Simulation summary

1. Hf4UN6 (space group Cmcm, orthorhombic): r²SCAN, for the best-conducting or the mean polarisation (remark: above a zero of ε1 at 2.28 eV that is too damped to count) energy of the lowest plasmon for the best-conducting or the mean polarisation 15.26 eV
2. Ti2HfScSb2 (space group I4mm, tetragonal): r²SCAN, for the best-conducting or the mean polarisation (remark: above a zero of ε1 at 0.41 eV that is too damped to count) energy of the lowest plasmon for the best-conducting or the mean polarisation 17.20 eV
3. Sn5Sc2 (space group Pmmn, orthorhombic), wavelength: 633, thickness: 10: PBEsol, for the best-conducting or the mean polarisation energy of the lowest plasmon for the best-conducting or the mean polarisation 13.89 eV
4. Ga2Ir (space group Fddd, orthorhombic): r²SCAN+rVV10, for the best-conducting or the mean polarisation (remark: above a zero of ε1 at 2.63 eV that is too damped to count) energy of the lowest plasmon for the best-conducting or the mean polarisation 16.32 eV